{"formula": "the gas-phase dissociative electron attachment e⁻ + COBr2 → CBr2⁻ + O", "xc": "PBE0-D3(BJ)//ωB97X-D3(BJ)", "remark": "not checked against measurements", "thermochemical threshold at 0 K [eV]": 5.31}
{"formula": "P substituting for one Pt atom in the first layer of the Pt(111) surface", "case": "off-site relaxation of P", "xc": "BEEF-vdW on rescaled rev-vdW-DF2 geometries", "remark": "the same calculation in rev-vdW-DF2 missed its lab check on pure metals", "reaction energy of P-for-Pt substitution by PH3 gas, with 3/2 H2(g) and solid Pt as by-products [eV]": -0.89, "energy of segregation from the corresponding site 4.6 Å deep to this site (negative if favorable) [eV]": -0.56}
{"formula": "a Si dangling bond (backed by two Si and one O) near the interface of SiO2 on Si0.75Ge0.25(001) strained to Si", "case": "0.7 Å into the Si0.75Ge0.25 from interface 2, total charge 0, reaction: Si• + HF → Si-F + H", "xc": "HSE06", "remark": "one path at one site in one model; the released atom ends up bonded, not free; not checked against measurements", "forward reaction barrier [eV]": 0.88, "reverse reaction barrier [eV]": 1.60, "energy difference between final and initial states, E_f − Ei [eV]": -0.72}
{"formula": "the reaction SiH2N(CH3)2* → N(CH3)2* + SiH2* on Si/Ti-terminated C54-TiSi2(131) (axes a < b < c)", "xc": "optB88-vdW//rev-vdW-DF2", "remark": "the same calculation in rev-vdW-DF2 missed its lab check", "reaction barrier measured from the adsorbed reactant [eV]": 0.30}
{"formula": "formation of TaCl4 and CH3Cl from TaCl5 and CH3 via gas-phase abstraction", "xc": "ωB97M-V//ωB97X-D3(BJ)", "quantum tunnelling correction factor at 100 °C from the Eckart model for the highest transition state": 1.3, "quantum tunnelling correction factor at 200 °C from the Eckart model for the highest transition state": 1.2, "quantum tunnelling correction factor at 300 °C from the Eckart model for the highest transition state": 1.1, "quantum tunnelling correction factor at 400 °C from the Eckart model for the highest transition state": 1.1}
{"formula": "Si0.5Ge0.5(100)-(2×1), with one H on each dimer atom", "case": "etch step (*Ge)Si(OH)3 + H2O(g) → *GeH + Si(OH)4(g) (H2O breaking the last Si-Ge back bond; once the site has reacted with 2 H2O), at the Si that starts bonded to O at 1.63, O at 1.64, O at 1.64 and Ge at 2.39 Å, whose 2.39 Å bond breaks, 1.22 nm² cell", "xc": "r2SCAN+rVV10", "remark": "not checked against measurements; may include the relief of strain in an etched pit; one random arrangement of the alloy", "E(separated products) − E(separated reactants) [eV]": -0.90, "adsorbed product complex energy with respect to the isolated reactants [eV]": -1.30, "desorption energy E_des of the volatile product [eV]": 0.41}
{"formula": "Si(110) with one H on every top Si atom after H→Cl exchange of 4.8 per nm²", "case": "reaction H(surface) + 1/2 Cl2(g) → Cl(surface) + 1/2 H2(g), periodic surface cell, 1.25 nm² in area", "xc": "rev-vdW-DF2//r2SCAN+rVV10", "remark": "r2SCAN+rVV10 missed its lab check on metals", "mean differential reaction energy over the range from zero to this coverage [eV]": -1.66}
{"formula": "Ta(NH3)Cl4* → TaCl4* + NH3* on the N-terminated ε-TaN(10-11) surface", "xc": "rev-vdW-DF2", "r(Ta···N) of the scissile bond in the transition structure [Å]": 3.24, "absolute value of the transition-state imaginary frequency, frozen slab [1/cm]": 160, "net atomic Bader charges summed over the adsorbate in the transition state [e]": -0.65, "zero-point energy contribution to the forward activation barrier [eV]": -0.07}
{"formula": "unsupported (100) thin film of brookite-phase TiO2 with 6 cation layers", "case": "3 adsorbed H2O per face per 28 Å² surface unit cell, indices based on a 9.2 × 5.4 × 5.1 Å unit cell", "xc": "r2SCAN+rVV10", "remark": "not checked against measurements", "average metal–oxygen bond distance for surface O bonded to 2 cations [Å]": 1.89, "Bader partial charge averaged over surface oxygen atoms bridging 2 cations [e]": -1.16, "average metal–oxygen bond distance for surface O bonded to 3 cations [Å]": 1.93, "Bader partial charge averaged over surface oxygen atoms bridging 3 cations [e]": -1.16, "average Bader charge q of non-cation-bound H2O at the surface [e]": 0.02, "mean d(M–H2O) for surface H2O bonded to 1 cation [Å]": 2.14}
{"formula": "OH-terminated wurtzite ZnO(0001) (5.6 bridging OH nm⁻²)", "case": "band of the Zn-O stretch of O bonded to Mo and Zn (mixed with the skeletal bend at Mo bonded to Cl and four O; one mode per cell) at the reacting site after the step O-H* + MoO2Cl2 → O-MoO2Cl* + HCl, computational cell 1.1 nm² in area", "xc": "GGA-PBEsol", "remark": "such values missed their lab check in r2SCAN+rVV10; the slab has an unscreened polarization field; the product may have lower forms", "harmonic vibrational wavenumber ν̃ [1/cm]": 424}
{"formula": "Σ21 (541)[-111] symmetric tilt grain boundary in fcc Ir", "xc": "r²SCAN", "minimum Ir–Ir separation [Å]": 2.39}
{"formula": "breakdown of Rh(CH2CHCH)(CO)2* into Rh(CO)2* and CH2CHCH* on an Rh(111) surface carrying a preadsorbed O layer of 9.9 atoms per nm²", "case": "slab area 1.01 × 10⁻¹⁴ cm² per cell", "xc": "harmonic transition-state theory on r2SCAN+rVV10//rev-vdW-DF2", "remark": "the same calculation in rev-vdW-DF2 missed its lab check on clean surfaces' barriers; the layer rearranges into a higher form than its reference, and a lower one may exist; the search may have missed a lower arrangement of the layer; the slab's lower magnetic state isn't used", "log10(k1/s⁻¹), forward step, T = 200 °C": -2.3, "log10(k1/s⁻¹), forward step, T = 300 °C": 0.6, "log10(k1/s⁻¹), forward step, T = 400 °C": 2.7, "300 °C reverse rate constant per site at unit coverages, log10(k/s⁻¹)": -0.2}
{"formula": "β-ZrSi", "sg": "Cmcm, #63", "case": "at the r2SCAN equilibrium geometry, lattice constants ordered c < a < b", "xc": "r2SCAN + SOC + Boltzmann transport with a constant relaxation time", "remark": "the same calculation in r2SCAN missed its lab check on Hall coefficients for a constant mean free path; a component's sign depends on the scattering that is assumed", "low-field Hall coefficient R0 for H ∥ a at T = 295 K [×10⁻¹⁰ m³/C]": -10.8, "low-field ordinary Hall constant at 295 K for a field applied along the b direction (positive if hole-like) [×10⁻¹⁰ m³/C]": -1.91, "low-field ordinary RH (295 K, H ∥ c) [×10⁻¹⁰ m³/C]": -21.0, "direction-averaged initial slope dρ_H/dB of the ordinary Hall resistivity at 295 K (negative if electron-like) [×10⁻¹⁰ m³/C]": -11.2}
{"formula": "glassy InGaZnO4", "case": "Zn atom (bonded to 4 O; 3.56 Å from the defect) at an O vacancy holding one H (charge -1; as H on metal; the missing O was bonded to 3 In and 1 Zn; nearest metals Zn at 1.7 Å, In at 2.0 Å, In at 2.3 Å, In at 2.3 Å and Zn at 3.0 Å)", "xc": "r²SCAN", "remark": "not checked against measurements; a learned potential made the glass; it may ionize in a larger cell; metals trap two of the electrons, and in HSE06 such forms are almost never as stable as charge +1; without the cell's charged background, about 0.2 eV higher per unit of positive charge; with the core hole its sign may differ", "Zn 1s binding energy shift without final-state effects, relative to the Zn average in the defect-free film [eV]": 0.41, "initial-state zinc 1s core-electron binding energy minus that of the same atom without the defect [eV]": -0.07}
{"formula": "a-SiO2 (4.1 OH/nm²)", "case": "bis(ethylcyclopentadienyl)ruthenium adsorbed on a full inhibitor layer of butyl(dimethylamino)dimethylsilane (bound by SiMe2(nBu)(NMe2) + H* → SiC6H15* + C2H7N; 2.1 per nm²), less one molecule per cell,, 1.45 nm² of surface per supercell", "xc": "transition-state theory on ωB97M-V//r2SCAN+rVV10", "remark": "not checked against measurements; one patch of a glass that a learned potential made; the slab has a lower form; with estimated vibrations", "Arrhenius E_des for intact molecular desorption at 250 °C [eV]": 1.13, "log10 of the molecular desorption rate constant in s⁻¹ at 150 °C": 4.8, "log10 of the molecular desorption rate constant in s⁻¹ at 250 °C": 7.4, "log10 of the molecular desorption rate constant in s⁻¹ at 350 °C": 9.1}
{"formula": "fluorinated m-HfO2(-111) slab with F coverage of 18.3 nm⁻²", "case": "one impact of a neutral 25 eV Ar atom, incident along the normal, aimed at a point 0.1 Å from the middle of the widest gap between the top atoms, on a line that passes 1.73 Å from F 1.0 Å above the top and 1.85 Å from F 0.3 Å above the top, slab at 0 K", "xc": "RPBE on r2SCAN geometries", "remark": "not checked against measurements; one trajectory, not a mean; too near zero to tell its sign", "post-impact energy of the relaxed slab and all species leaving it, kinetic energy excluded, with respect to the original slab and the isolated projectile [eV]": -0.12}
{"formula": "one K atom on free-standing graphene with a single C vacancy whose 3 rim atoms are replaced by N", "xc": "HSE06+rVV10 on r2SCAN+rVV10 geometries", "remark": "not checked against measurements; assumes that the spin changes freely", "permeation barrier across the sheet, referenced to the landing site [eV]": 8.61}
{"formula": "porous carbon-doped oxide (SiCOH) with a methyl-to-silicon ratio of 2:3 (Si27C18O45H54 supercell)", "case": "one He atom, at the bottleneck in one periodic cell, closest contact 2.72 Å between He of the gas and H of the glass, opening centred 2.62 Å from the nearest atom of the undisturbed structure", "xc": "r2SCAN+rVV10", "remark": "not checked against measurements; the glass is a bond-switching model", "activation energy of permeability (peak of the lowest-barrier path across the glass, gas-phase reference) [eV]": -0.02, "migration energy Em (deepest site to the peak of the lowest-barrier path across the glass) [eV]": 0.01, "ZPE correction to the activation energy of permeation [eV]": 0.01}
{"formula": "Li adatom on a free-standing 1H-NbS2 monolayer containing a single top-layer S vacancy", "case": "adsorption minimum, atom coming from beneath the sheet", "xc": "rev-vdW-DF2", "remark": "the same calculation in r2SCAN+rVV10 missed its lab check", "vertical displacement from the sheet midplane, upward positive [Å]": -2.78}
{"formula": "Mo(110) with half a monolayer of O adsorbed at three-fold hollows in a (2×1) pattern", "case": "surface Mo atom (bonded to 2 O and 10 Mo, and to C of the adsorbate; 1.0 Å below the adsorbate-free surface's top heavy atom) beside intact adsorbed tricarbonyl(1,3-cyclohexadiene)ruthenium, 0.89 nm⁻² coverage", "xc": "r2SCAN+rVV10", "remark": "at best metastable, as a reacted form is lower", "smallest bond length d(Mo–O) [Å]": 2.07, "maximum Mo–O bond length [Å]": 2.08, "shortest Mo–Mo bond length [Å]": 2.60, "longest Mo–Mo bond length [Å]": 3.25, "length of the Mo-C bond to the adsorbed species [Å]": 2.24}
{"formula": "the gas-phase reaction Ru(CO)4(PMe3) → Ru(CO)3(PMe3) + CO", "xc": "r2SCAN-D4//PBE0-D3(BJ)", "remark": "this method missed its lab check", "BDE at 298 K [kJ/mol]": 162.8}
{"formula": "clean Ru(0001)", "case": "Ga atom (in C2H5Ga; bonded to C, and to 3 Ru of the surface) of reacted GaEt3 (split into C2H5Ga (on Ru) and 2 × C2H5 (on Ru)), 0.99 nm⁻² coverage", "xc": "RPBE ΔSCF on r2SCAN+rVV10 geometries", "remark": "its lab check passed, but had no case like this; its calibration, in a metal, may not carry over; other products may be lower", "Ga 2p3/2 core-electron binding energy (CEBE) from EF on a scale anchored to one measured line [eV]": 1115.97}
{"formula": "Si-substituted wurtzite Al0.75Sc0.25N (cation-site fraction 12.5%) with compensating cation vacancies (cation-site fraction 4.17%)", "case": "fully relaxed, single Al28Sc12Si6N48 SQS", "xc": "r2SCAN+rVV10", "V/N_cation [Å3]": 22.10, "c/a": 1.525, "internal parameter u averaged over the cell": 0.4006}
{"formula": "clean Cu(100)", "case": "ordered monolayer of the thiol C11H24OS (R-SH → RS* + ½ H2, R = 11-hydroxyundecyl), 2-molecule cell, 5.26 molecules/nm²", "xc": "BEEF-vdW on rev-vdW-DF2 geometries", "remark": "not checked against measurements; without the metal adatoms that real thiolates bind", "ΔE_rxn per molecule (vs uncoated surface + gas, negative if favourable) [eV]": -1.71}
{"formula": "AuIn2", "sg": "Fm-3m, #225", "case": "Fuchs–Sondheimer p = 0, no grain-boundary scattering, averaged over orientations", "xc": "RPBE + a Boltzmann size-effect model", "remark": "not checked against measurements; its bulk resistivity comes from a calculation that missed its lab check", "resistivity of a 5 nm wide square wire at 295 K [micro-ohm cm]": 33.8, "resistivity of a 10 nm wide square wire at 295 K [micro-ohm cm]": 21.6, "resistivity of a 20 nm wide square wire at 295 K [micro-ohm cm]": 15.4, "resistivity of a 50 nm wide square wire at 295 K [micro-ohm cm]": 11.9}
{"formula": "α-BeO", "case": "Ga_Be", "xc": "HSE06", "nearest-neighbour Ga–O distance, charge state +1 [Å]": 1.80, "gallium displacement from the lattice site in the +1 charge state [Å]": 0.03, "nearest-neighbour Ga–O distance, charge state -1 [Å]": 2.01, "gallium displacement from the lattice site in the -1 charge state [Å]": 0.11, "nearest-neighbour Ga–O distance, charge state -3 [Å]": 2.05, "gallium displacement from the lattice site in the -3 charge state [Å]": 0.32}
{"formula": "the first transition state in the aqueous cleavage of the Si-O bond of Si(CH3)(OH)2-OSiH3 (a cluster model of a low-k organosilicate) by HF2⁻", "case": "3 further explicit waters, etchant at 1 mol/L, associative path; at this point: Si-F forms and H transfer", "xc": "B3LYP-D4/C-PCM", "Si–O distance to the leaving group [Å]": 1.705, "magnitude of the imaginary vibrational frequency [1/cm]": 145, "Si···F distance for the bond being formed [Å]": 2.148, "forming bond–leaving group bond angle [deg]": 174}
{"formula": "(30-34) twinning boundary in the WC-type phase of MoP", "xc": "LAK + Landauer transport", "remark": "the same calculation in r2SCAN missed its lab check on pure metals' clean boundaries", "areal resistance [fΩ m²]": 2.49, "average electron reflection coefficient [%]": 63.2, "ballistic Landauer conductance per unit area [×10¹⁵ S/m²]": 0.2538}
{"formula": "one silver atom on an unsupported 1H-MoS2 monolayer with a pair of sulfur vacancies stacked directly above one another in the two faces", "case": "adsorption minimum, periodically repeated 79-atom sheet", "xc": "r2SCAN+rVV10", "top filled electronic level, measured from the vacuum level on the side where the atom sits [eV]": -5.06, "LUMO energy relative to the vacuum level on the atom's side [eV]": -4.50}
{"formula": "zinc-blende GaP", "sg": "F-43m", "case": "interstitial Mg, charge +2", "xc": "r²SCAN", "distance between Mg and its 4 nearest P neighbours [Å]": 2.44, "force constant k of the Mg–P stretch (4 nearest P atoms) [eV/Å²]": 5.2, "distance between Mg and its 6 nearest Ga neighbours [Å]": 2.87, "force constant k of the Mg–Ga stretch (6 nearest Ga atoms) [eV/Å²]": 2.1}
{"formula": "Ce-doped polar orthorhombic Hf0.5Zr0.5O2 (Pca2₁) with Ce on 12.5% of cation sites", "case": "(001) film, biaxial strain ε = 0%, one quasi-random cation arrangement in a Hf14Zr14Ce4O64 cell", "xc": "LDA", "remark": "not checked against measurements", "one third of the trace of the static dielectric tensor at fixed strain": 25.6, "clamped out-of-plane dielectric constant of the film (static)": 27.5, "average high-frequency dielectric constant ε∞": 5.66, "εa at fixed strain (static, long axis)": 22.2, "b-axis static k value at fixed strain": 27.1, "static dielectric constant along the polar c axis at fixed strain": 27.5}
{"formula": "gas-phase ion-pair dissociation e⁻ + SnH3Br → SnH2Br⁺ + H⁻ + e⁻", "xc": "B2GP-PLYP-D3(BJ)//ωB97X-D3(BJ)", "remark": "not checked against measurements", "thermochemical threshold at 0 K [eV]": 10.22}